First-principles data

fluorinated monoclinic HfO2(-111), with 18.3 F per nm², surface Hf atom (bonded to 7 O and F; 5.5 Å below the adsorbate-free surface's top heavy atom) beside intact adsorbed HfI4, coverage 0.76 per nm² / r2SCAN ΔSCF on r2SCAN+rVV10 geometries (remark: its lab check passed, but had no case like this; the surface is metastable, as it has a lower form; at best metastable, as a reacted form is lower; a bond of the surface opens; less sure for a transition metal in a compound) / EB(Hf 4f7/2) − EB(substrate Hf 4f7/2): -0.06 eV / initial-state Hf 4f7/2 chemical shift referenced to the substrate signal: 0.00 eV / final-state (screening) contribution to the Hf 4f7/2 binding energy shift from the substrate line: -0.06 eV